r²SCAN ΔSCF predicts that a Si atom (bonded to 3 O at 1.66 to 1.69 Å and 1 Ti at 2.87 Å; 1.1 Å from the defect's centre; 3.0 Å into the amorphous SiO2 from the electrode's outer plane) at an O vacancy (2.0 Å into the amorphous SiO2 from the electrode's outer plane) in a stack of amorphous HfO2 and amorphous SiO2 between TiN(001) electrodes with 1.7 more O per nm² (remark: atoms' shifts narrowly missed their lab check; one small model of the interface; the stack has a lower, rebuilt form; the frozen core made Si's shifts 12% too large in test molecules) has a Si 2p binding energy shift with respect to the same atom without the defect of -1.73 eV.

ωB97M-V//ωB97X-D3(BJ) predicts that the complex between the products MoH2(O)2 and HBr of the gas-phase MoH(O)2Br + H2 protolysis (singlet spin state) (remark: not checked against measurements) has an enthalpy relative to the separated reactants at 298 K of 105.1 kJ/mol.

ωB97M-V//ωB97X-D3(BJ) predicts that the reactant complex of the gas-phase abstraction Ir(cod)Cp + OH → Ir(cyclo[CH2CH2CHCHCH2CHCHCH])Cp + H2O (doublet; cod: 1,5-cyclooctadiene) (remark: not checked against measurements) has an enthalpy relative to the separated reactants at 298 K of -54.4 kJ/mol.

PBEsol predicts that diffusion of the substitutional Cu–Ru-vacancy pair along the Σ3 (111)[1-10] STGB of CsCl-type RuAl (remark: not checked against measurements) has an E_segr vs the same defect in bulk RuAl (<0 = bound) of -0.95 eV.

r²SCAN predicts that an O atom (bonded to 1 Ga and 2 Zn; 2.98 Å from the defect) at an O vacancy (charge 0; the missing O was bonded to 1 Ga and 2 Zn; nearest metals Zn at 1.6 Å, Zn at 1.6 Å, Ga at 1.6 Å, Zn at 3.2 Å and Zn at 3.4 Å) in non-crystalline Ga-Zn oxide of metal composition Ga:Zn = 1:5 (remark: such values missed their lab check; a learned potential made the glass) has a ¹⁷O quadrupole coupling constant (C_Q) of 4.86 MHz and a quadrupolar asymmetry of 0.82.

ωB97X-D3(BJ) predicts that the transition state of the gas-phase protolysis AlH(CH3)2 + CH3CH(CH3)OH → Al(CH3CH(CH3)O)(CH3)2 + H2 (singlet path) has an imaginary-mode wavenumber (magnitude) of 1237 cm^-1, an Al–H distance for the extra bond between the two reactants of 1.81 angstrom, a Mayer bond order of the additional Al–H bond between the two reactants of 0.21 and a q_Hirshfeld (first reactant fragment) of -0.02 e.

r²SCAN gives an O atom (neighbours Ga at 1.88 Å (which has 4 O), Zn at 1.92 Å (3 O), In at 2.06 Å (4 O); 2.83 Å from the defect) at an O vacancy (charge +2; the missing O was bonded to 2 In and 1 Zn; nearest metals In at 2.2 Å, In at 2.3 Å, Zn at 2.5 Å, Zn at 2.9 Å and Ga at 3.5 Å) in amorphous In-Ga-Zn oxide (In:Ga:Zn = 2:1:2) (remark: not checked against measurements; a learned potential made the glass; without the cell's charged background, about 0.2 eV higher per unit of positive charge; with the core hole its sign may differ) an initial-state O 1s core-level binding energy shift relative to the O average in the defect-free film of 0.73 eV and an initial-state O 1s core-level binding energy shift relative to the same atom in the defect-free structure of 1.12 eV.

HSE06-D3(BJ)//r²SCAN+rVV10 predicts that the etch step HF(g) → F (on 1 Y) + H (on 1 O) (HF splitting its H-F bond, starting over Y and O) on fluorinated bixbyite Y2O3(111), with 9.3 F per nm² (1.94 nm² cell) (remark: not checked against measurements; the surface has many forms, and lower ones may exist) has a binding energy of the reactant on the surface before reaction (negative if bound) of -0.70 eV and an energy of reaction, separated reactants to product of -1.52 eV.

r²SCAN gives the complex formed by substitutional titanium on the aluminum site and substitutional lithium on the aluminum site in 2H-AlN (q = -1) a 2-atom average of the Al net atomic charge (Bader) at 3.4 Å from the defect center of 2.40 e, a Bader charge on a single Al atom at 3.7 Å from the defect centre of 2.40 e, a 2-atom average of the Al net atomic charge (Bader) at 4.1 Å from the defect center of 2.40 e, a 2-atom average of the Al net atomic charge (Bader) at 4.3 Å from the defect center of 2.40 e and a Bader charge on a single N atom at 4.3 Å from the defect centre of -2.40 e.

HSE06 on r²SCAN geometries gives an O atom (bonded to 4 Zn; 2.70 Å from the defect) at an O vacancy holding one H (charge -1; as H on metal; the missing O was bonded to 1 Ga and 3 Zn; nearest metals Ga at 1.8 Å, Zn at 2.1 Å, Zn at 2.2 Å, Zn at 2.8 Å and Zn at 3.2 Å) in non-crystalline Ga-Zn oxide of metal composition Ga:Zn = 1:2 (remark: such values missed their lab check; a learned potential made the glass; metals trap two of the electrons, and in HSE06 such forms are almost never as stable as charge +1) a ¹⁷O quadrupole coupling constant (C_Q) of -2.71 MHz.

r²SCAN predicts that Ni migration by the interstitial mechanism in Ta in P42/mnm (remark: not checked against measurements; a lower path may be missing; activation energies built on it missed their lab check) has an Em along [001] of 1.07 eV and an upper bound on the 3D migration barrier of 1.12 eV.

r²SCAN predicts that the complex formed by substitutional germanium on the zirconium site and substitutional calcium on the zirconium site in monoclinic ZrO2 in P2_1/c (q = -2) (remark: such values missed their lab check) has an initial-state ΔBE(O 1s) vs. defect-free crystal (single atom at r = 4.3 Å from defect center) of -0.73 eV.

ωB97X-D3(BJ) predicts that the gas-phase insertion NiCl2 + SiF2 → Ni(SiClF2)Cl (remark: the bond is only partly broken in the product) has an entropy of reaction at 298 K and 1 bar of -162.7 J/(mol K) and a zero-point energy difference (products minus reactants) of 8.6 kJ/mol.

HSE06 predicts that Tm-doped m-Hf0.5Zr0.5O2 (P21/c), 6.25 cat% Tm, with 1.56% compensating O vacancies (0 GPa, Hf15Zr15Tm2O63 quasirandom supercell, single configuration) (remark: not checked against measurements) has a shortest cell edge in the pseudocubic setting of 5.167 angstrom, an intermediate-length cell edge in the pseudocubic setting of 5.194 angstrom and a longest pseudocubic axis of 5.330 angstrom.

HSE06 predicts that substitutional calcium on the strontium site in tausonite (TiSrO3) (remark: the carriers may be the host's own; a charge may not be stable) has an upper limit of the stable charge-state range of 2 e.

PBEsol on HSE06 geometries gives the model's 2 Hf atoms bonded to five O in the amorphous HfO2 in a stack of HfO2/SiO2 on Si0.5Ge0.5(001) strained to Si (remark: atoms' shifts narrowly missed their lab check; one small model of the interface; the alloy is an ordered stand-in; the frozen core made Hf's shifts 21% too large in test molecules) an average initial-state Hf 4f core-level shift relative to the mean binding energy inside the amorphous HfO2 of 0.11 eV, a min ΔEB(Hf 4f, initial state) relative to the amorphous HfO2 interior mean of -0.18 eV and a maximum Hf 4f binding-energy shift in the initial-state approximation, referenced to the mean in the amorphous HfO2 interior of 0.39 eV.

G0W0@ωB97X-D3(BJ)//ωB97X-D3(BJ) predicts that gaseous Ru(NMe2)2 (name: bis(dimethylamido)ruthenium) (remark: not checked against measurements) has an IE of occupied level 19, numbered from the top with degenerate levels merged of 27.0 eV.

HSE06 (partly with r²SCAN force constants) + T-matrix predicts that interstitial As in C in Fd-3m (charge +1, 2 unpaired electrons) (remark: not checked against measurements; leaves out scattering by the defect's spin or reorientation; from a small supercell, whose images affect the defect strongly) has a lowest frequency of resonant phonon scattering, identified from phase shifts, sharp or broad of 6.0 THz.

ωB97M-V/SMD//B3LYP-D4 predicts that Hf-O bond cleavage in the Hf(OH)3-OZr(OH)3 cluster model of doped or mixed HfO2 by HF in aqueous solution (1 M etchant, 3 more waters treated explicitly, bond from the metal to the incoming group forms first) (remark: this method missed its lab check; the metal has fewer neighbors than in many solids, so may react far more easily than its film; the metal may hold too few waters; ωB97M-V's barriers on metals are below measured ones; forms with a further bridge, which can be much lower, were left out) has an in vacuo electronic energy contribution to the free energy of activation at 25 °C of 82.2 kJ/mol, a continuum solvation term of the activation Gibbs energy ΔG‡ at 25 °C of -28.4 kJ/mol, a contribution of the zero-point energy change to the free energy of activation at 25 °C of -2.6 kJ/mol, a ΔH‡_thermal (25 °C, excl. ZPE) of -2.8 kJ/mol and an entropic contribution (−TΔS‡) to the Gibbs free energy of activation at 25 °C of 4.5 kJ/mol.

HSE06 on r²SCAN+rVV10 geometries gives Lu-doped m-Hf0.5Zr0.5O2 (P21/c), 6.25 cat% Lu, with 1.56% compensating O vacancies (in-plane lattice fixed to the polar phase's (001) plane at +2% biaxial strain, most stable orientation of this phase, one Hf15Zr15Lu2O63 special quasirandom structure) (remark: not checked against measurements) a HOMO energy relative to the polar Pca2_1 film, anion-aligned of 0.09 eV and a CBO with respect to the polar Pca21 film, aligned at the anions of 0.12 eV.

r²SCAN predicts that substitutional nitrogen on the oxygen site in bixbyite In2O3 (μ_tot(q = +3) = 2 μB, μ_tot(q = +2) = 1 μB) (remark: such values missed their lab check) has a Franck–Condon energy EFC in final charge state +3, from the ground-state geometry of initial charge state +2 of 1.01 eV, a mean number of phonons emitted (Huang–Rhys factor) on relaxing in charge state +3 from the charge +2 geometry of 34, an effective phonon energy at charge +3, +3/+2 configuration coordinate of 26 meV and an effective phonon energy at charge +2, +3/+2 configuration coordinate of 27 meV.

rev-vdW-DF2 gives cyclo-CH2CH2CH2CH2CH2CH adsorbed on Ir(100) a Bader net charge Q_ads of 0.02 e, a ΔΦ_ads at an area of 1.19 nm² per adsorbate of -0.86 eV and a highest harmonic vibrational frequency of the adsorbate of 2972 cm^-1.

dielectric-dependent range-separated hybrid r²SCAN gives CF on S's site in free-standing monolayer 2H-WS2 (remark: depends on the cell's size; a charge is only barely stable; such values missed their lab check) a transition level ε(0/+) measured from the VBM of 0.10 eV, a transition level ε(0/+) measured down from the CBM of 2.83 eV and an absolute (+1/0) transition level (vacuum level = 0) of -6.33 eV.

HSE06 at r²SCAN's lattice predicts that the complex formed by a missing oxygen atom and substitutional aluminum on the lanthanum site in hexagonal La2O3 in P-3m1 (charge -1, at a 4-fold site of O, C1 but nearly Cs symmetry, local vibrational mode: the highest of 2) (remark: its lab check passed, but had no case like this) has a harmonic wavenumber of 582 cm^-1.

PBEsol on r²SCAN geometries predicts that interstitial silver in HfC in Fm-3m (remark: not checked against measurements; it pushes an atom of C off its site) has a heat of solution of Ag from bulk silver of 8.08 eV.

r²SCAN gives an O atom (bonded to 2 In and 1 Zn; 3.52 Å from the defect) at an O vacancy holding one H (charge +1; as H on metal; the missing O was bonded to 3 In; nearest metals In at 1.9 Å, In at 2.3 Å, In at 2.6 Å, Zn at 3.3 Å and Zn at 3.3 Å) in amorphous In-Zn oxide (In:Zn = 1:1) (remark: not checked against measurements; a learned potential made the glass; includes a lasting rearrangement of the glass; without the cell's charged background, about 0.2 eV higher per unit of positive charge; with the core hole its sign may differ) an initial-state O 1s core-level binding energy shift relative to the O average in the defect-free film of -0.38 eV and an initial-state O 1s core-level binding energy shift relative to the same atom in the defect-free structure of -0.18 eV.

PBEsol on r²SCAN+rVV10 geometries gives a short-circuited metal-ferroelectric-metal capacitor with (001)-oriented Pca21 Hf0.5Zr0.5O2 and RuAl(110) electrodes (10 cation layers thick, ordered alloy, CsCl-type RuAl strained to match the film, abrupt interfaces, single domain, polarization relative to cubic fluorite) (remark: the same calculation in r2SCAN+rVV10 missed its lab check; includes any change in the interface's bonding) a change in the interfacial barrier EC − EF on ferroelectric switching (P away from minus toward the electrode) of -0.04 eV.

HSE06 predicts that near-interface As_Ga in the pseudomorphic In0.5Ga0.5As/InP(001) heterostructure (in In0.5Ga0.5As, 5.2 Å from interface 1, bonded to 4 As atoms) (remark: one site in one model; shallow levels aren't counted) has a charge state with minimum formation energy at the In0.5Ga0.5As VBM of 2 e and a q (EF at In0.5Ga0.5As CBM) of 0.00 e.

HISS gives an O vacancy near the interface in ZrO2/SiO2/Si(001) (4.7 Å into the amorphous ZrO2 from interface 3, the second interface of SiO2 with ZrO2, at a site bonded to 3 Zr, Fermi level at the VBM of Si, against O2 molecules) (remark: one site in one model; not converged with the cell's size; not checked against measurements) an E_f (q = -1) of 8.25 eV.

ωB97M-V//ωB97X-D3(BJ) predicts that the gas-phase dissociation AsMe2(OSiMe3)⁻ (in loosely held pieces) → AsMe2⁻ + OSiMe3 (remark: not checked against measurements; the ion is at best metastable) has an energy change on dissociation at 0 K of 2.80 eV.

TASK predicts that a-La2O3/a-HfO2 interface with a nearby oxygen vacancy (a-HfO2 side, 5.2 Å from interface 2, site with 3 Hf nearest neighbors) (remark: one site in one model; includes a wider rearrangement of the stack; not converged with the cell's size; a lower structure may be missing; the same calculation in HSE06 missed its lab check) has a (+2/0) charge transition level above the a-La2O3 VBM of 3.36 eV.

HSE06 (partly with r²SCAN force constants) + T-matrix and Boltzmann transport gives Mg on Ga's site in α-Ga2O3 in R-3c (charge +1, no free-carrier scattering, 1e20 defects/cm³, averaged over directions) (remark: the same calculation in r2SCAN missed its lab check on dopants that give free carriers; the defect's scattering is probably a little low) a κ_lat(200 K) of 19.4 W/mK, a κ_lat(400 K) of 9.49 W/mK and a κ_lat(600 K) of 6.46 W/mK.